Calculated properties

crystal, symmetry, case, functional, remark, result
Ni2Ga2Sn, P-3m1, -, PET-OMat-S (machine-learned potential), -, bulk modulus B_0 106 GPa
D022 Ni3Ta, -, (100)-plane biaxial strain: -2.4%, DFT-r2SCAN, without LO-TO splitting, maximum zone-center phonon frequency (no LO-TO splitting) 263 cm⁻¹
Ga5NiLa, No. 123, -, MACE-MPA-0 (machine-learned potential), -, ΔE_f -0.47 eV per atom
MgPbC2O6, No. 148, at the lattice parameters of BaMgC2O6, HISS, without LO-TO splitting, maximum zone-center phonon frequency (no LO-TO splitting) 1501 cm⁻¹
GaInCu2O4, No. 187, -, DFT-PBEsol, -, G_VRH 44.02 GPa; Hill-averaged Young's modulus 120.0 GPa; c11 188.1 GPa; c12 86.78 GPa; c13 111.9 GPa
InAgCa, No. 139, at the lattice parameters of CaMgIn, DFT-r2SCAN, -, mean density of states in a window of roughly ±0.2 eV centred on E_F 0.558 states/eV per atom; direction-averaged Drude plasma frequency 4.809 eV; Drude plasma frequency for light polarized in the basal plane 5.548 eV; c-axis unscreened plasma energy 2.799 eV; ⟨ρλ⟩ (orientational average) 14.73 10⁻¹⁶ Ω m²; ρλ perpendicular to the c-axis 11.46 10⁻¹⁶ Ω m²
MgHg2PbTe3S, No. 1, -, PET-MAD-S 1.6 (machine-learned potential), -, G_VRH 7.12 GPa; Hill-averaged Young's modulus 19.40 GPa; Γ-point frequency of the computational cell's topmost phonon branch 341.0 cm⁻¹; ν_VRH 0.362; longitudinal wave velocity of the polycrystalline aggregate 2.256 km/s; S-wave velocity of the polycrystalline material 1.050 km/s
VTe2 (vanadium(IV) telluride), No. 164, +3.6% shear deformation between [1-100] and [0001], mBEEF, -, calculated bandgap 0.00 eV
CdHgZn2Se4, P3m1, -, DFT-HSE06, -, lowest zone-centre optic mode frequency (negative when imaginary) 24.75 cm⁻¹
GaNiMn, No. 194, -, DFT-r2SCAN, -, mean density of states in a window of roughly ±0.2 eV centred on E_F 0.393 states/eV per atom; spin polarisation near the Fermi level -3.07 %; largest local magnetic moment (spin contribution) 3.832 μ_B
LaTiCu2Ga, I-4m2, on the lattice of LaTiIr2Ga, DFT-r2SCAN, -, electron-phonon resistivity at 300 K 102.5 micro-ohm cm
Au2InGaSeTe3, P1, at 6 GPa, DFT-PBEsol, -, volume 24.6 Å3/atom
LaAs2O4I, No. 123, -, DFT (LDA), -, ΔE_f -1.96 eV per atom
L12 Co3Ti, No. 221, (001)-plane biaxial strain: -0.75%, MACE-MPA-0 (machine-learned potential), -, lowest zone-centre optic mode frequency (negative when imaginary) 155.4 cm⁻¹
MnGeF6, No. 2, -, DFT-HSE06, -, Γ-point frequency of the computational cell's topmost phonon branch 659.2 cm⁻¹; largest local magnetic moment (spin contribution) 4.492 μ_B
Ir2Mo5Ta, No. 115, -, DFT-HSE06, doubtful: it includes the strain energy of another functional's geometry, ΔE_f -0.17 eV per atom
Ga3NPAs, No. 44, -, DFT-PBEsol, -, Debye temperature derived from elastic moduli 411.6 K
GaMnHf, No. 107, -, DFT-r2SCAN, -, lowest zone-centre optic mode frequency (negative when imaginary) 168.0 cm⁻¹
SnGa2MgN4, No. 121, -, DFT (LDA), -, volume 12.4 Å3/atom
Ta2Hf3Sc, No. 189, -, PBEsol+SOC, doubtful: it includes the strain energy of another functional's geometry, ΔE_f 0.15 eV per atom
Rh3CoO8, No. 166, -, HSE03, -, calculated bandgap 0.00 eV
Rb2SBr4, No. 139, -, DFT-r2SCAN, -, ΔE_f -1.23 eV per atom
Ni2CoLu3, No. 123, -, MACE-MPA-0 (machine-learned potential), -, volume 17.9 Å3/atom
AlGa2P2As, No. 156, (0001)-plane biaxial strain: +3.6%, MS0, -, volume 22.4 Å3/atom
W2TaMo3, P4mm, -, DFT-PBEsol, -, lowest zone-centre optic mode frequency (negative when imaginary) 89.10 cm⁻¹; phonon contribution to the basal-plane electrical resistivity at 300 K 4.784 micro-ohm cm; c-axis electron-phonon resistivity at 300 K 5.287 micro-ohm cm; λ_e-ph 0.256; electron mean free path at 300 K 18.36 nm
Sc2AgGa3, Pmm2, -, DFT-HSE06, without LO-TO splitting, maximum zone-center phonon frequency (no LO-TO splitting) 243 cm⁻¹
Ni9CuAg2, C2/m, -, EAM (force field), -, S-wave velocity of the polycrystalline material 2.207 km/s; Debye temperature derived from elastic moduli 320.0 K
Al2BAs3, No. 156, at a pressure of 4.5 GPa, DFT-r2SCAN, -, a-axis lattice constant 3.746 angstrom; c-axis length 9.365 angstrom; D_calc 4.225 g/cm3; mean nearest-neighbour distance 2.238 angstrom; shortest bond length from Al to its first coordination sphere 2.354 angstrom; longest Al bond length in the first coordination shell 2.422 angstrom
ZnPbS2, No. 31, at a pressure of 2 GPa, r2SCAN+rVV10, without LO-TO splitting, maximum zone-center phonon frequency (no LO-TO splitting) 358 cm⁻¹
GaInAg2Br4I4, No. 1, -, DFT-PBEsol, -, volume 36.7 Å3/atom
RhAgCs2Cl6, No. 225, -, DFT-PBEsol, -, volume 25.1 Å3/atom
Y3Ru2Ni, P4/mmm, -, DFT-r2SCAN, -, a-axis lattice constant 3.408 angstrom; c-axis length 10.03 angstrom; D_calc 7.524 g/cm3; mean nearest-neighbour distance 2.914 angstrom